DFT results

Co1 Fe1 O12 Sb4 (space group Cmmm) by HSE06 => sizes of the largest moments within atomic spheres (Fe) 3.47 μB, sizes of the largest moments within atomic spheres (Co) 2.63 μB